We ran DFT-r2SCAN on Rb2NaOsO6 [Fmm2] and found that its theoretical band-gap energy is 1.05 eV.
We ran DFT-HSE06 on corundum-type Mg4O9Ta2 and found that its theoretical min. direct gap is 6.03 eV and its calculated density is 6.20 g cm⁻³.
In experiments on NaI (Fm-3m), the density is 3.67 g/cm³ (nominal density) and the cohesive energy is 120.8 kcal/mol (298 K). We ran DFT-PBE on NaI [Fm-3m] and found that its calculated density is 3.57 g cm⁻³, its signed distance to the hull of all other phases (positive above) is -862 meV atom⁻¹ and its cohesive energy per atom is 2.48 eV atom⁻¹.
We ran DFT-r2SCAN on monoclinic LuMg2N4Ta [P2/c] and found that its signed distance to the hull of all other phases (positive above) is 27 meV atom⁻¹.
When Tl2FePd3S6 [P-3m1] is calculated with DFT-r2SCAN, the volume is 21.2 Å³ per atom.
When tetragonal Al2O6W [P42/mnm] is calculated with DFT-PBE, the formation energy from the elements is -2.58 eV atom⁻¹.
When cubic AgCo3N [Pm-3m] (double counting: fixed, kelvin: 600) is calculated with PBEsol+DMFT at 600 K with a fixed double counting, paramagnetic, the E_g (DMFT, paramagnetic) is 0.0 eV, the DMFT mass renormalization is 3.4, the Sommerfeld constant per formula unit calculated within DMFT is 131.2 mJ/(mol K²), the max. long-lived local moment m_z (DMFT, PM phase) is 1.0 Bohr magnetons and the highest DMFT-calculated instantaneous local moment along the quantization axis is 1.65 Bohr magnetons.
We ran RPBE on cubic Pt16Si7Zr6 [Fm-3m] (compare: mixture) and found that its V_0 (RPBE) is 16.30 Å³ per atom and its formation energy computed using the RPBE functional is -0.946 eV atom⁻¹.